When the reaction O-Fe(C5H5)* + H2O + H2O → O-Fe(OH)* + CpH + H2O (co-reactant's ligand exchange; following O-H* + FeCp2 → O-Fe(C5H5)* + CpH; the grafted Fe is bonded to one O and one OH of the surface) on α-cristobalite SiO2(101) terminated by 4.9 non-geminal single silanol groups per nm² (A = 1.63 nm² per surface cell) is calculated with transition-state theory on HSE06-D3(BJ)//r²SCAN+rVV10 (remark: r2SCAN+rVV10 missed its lab check on barriers; the products lie above the transition state), the lg(k/s⁻¹), adsorbed state → TS, at 100 °C is -2.9, the lg(k/s⁻¹), adsorbed state → TS, at 200 °C is 0.2, the lg(k/s⁻¹), adsorbed state → TS, at 300 °C is 2.3 and the lg(k/s⁻¹), adsorbed state → TS, at 400 °C is 3.7.

We ran transition-state theory on HSE06-D3(BJ)//r²SCAN+rVV10 on the reaction N-H* + Ni(acac)2 → N-Ni(acac)* + Hacac (first ligand exchange) on β-Si3N4(0001) with 6.0 NH2 and 6.0 NH per nm² (1.50 nm² cell) (remark: r2SCAN+rVV10 missed its lab check on barriers; a spin crossing wasn't calculated; the products lie above the transition state) and found that its lg(k/s⁻¹), adsorbed state → TS, at 100 °C is -11.9, its lg(k/s⁻¹), adsorbed state → TS, at 200 °C is -6.6, its lg(k/s⁻¹), adsorbed state → TS, at 300 °C is -3.2 and its lg(k/s⁻¹), adsorbed state → TS, at 400 °C is -0.8.